Formula	Space group	System	Theory	Remark	Result
reaction Ru(EtCp)2* → Ru(cyclo[C(CHCH3)CHCHCHCH])(EtCp)* + H* on Ru(0001) precovered with 10.1 H per nm²	-	in-plane cell area 1.59 nm²	harmonic transition-state theory on optB88-vdW//rev-vdW-DF2	the same calculation in rev-vdW-DF2 missed its lab check on clean surfaces' barriers; the search may have missed a lower arrangement of the layer; may be too fast, as any rise to the separated fragments isn't counted	lg(k_fwd/s⁻¹) at 200 °C 7.5; lg(k_fwd/s⁻¹) at 300 °C 8.5; lg(k_fwd/s⁻¹) at 400 °C 9.2
O-vacancy defect with NH added, near the a-HfO2/a-In2O3 heterointerface	-	distance from interface 1 into the amorphous In2O3: 0.6 Å	HSE06	one site in one model; shallow levels aren't counted; the passivant doesn't stay bonded at the defect; includes a wider rearrangement of the stack	lowest-formation-energy charge state with the Fermi level at the valence band edge of amorphous In2O3 4 e; stable defect charge for the Fermi level at the bottom of the conduction band of amorphous In2O3 0.00 e
InGaZnO4	P2/m, #10	vacancy-hafnium pair (VIn–HfIn), Ga and Zn ordered in rows, charge -1, spin 1/2, on the In site with 6 O at a mean 2.19 Å and the In site with 6 O at a mean 2.19 Å, about C1 symmetry, nucleus: Hf with 6 O at 1.96 to 2.25 Å, part of the defect, 5.24 Å from the atom with the most spin	HSE06	the isotropic part lacks core polarization	principal component of A(¹⁷⁷Hf) with the smallest absolute value -0.04 MHz; intermediate-magnitude principal value of the ¹⁷⁷Hf hyperfine tensor -0.11 MHz; hafnium-177 hyperfine interaction tensor eigenvalue farthest from zero -0.12 MHz
near-interfacial O_i defect in an a-Al2O3/a-InGa3Zn2O8 stack	-	d = 1.6 Å from interface 2 into a-InGa3Zn2O8, bonding: 1 O (q = +2), 2 Ga + 1 Zn (q = -2)	HISS	one site in one model; includes a wider rearrangement of the stack; not converged with the cell's size; the same calculation in HSE06 missed its lab check	Et − Ev (+2/+1), a-InGa3Zn2O8 1.68 eV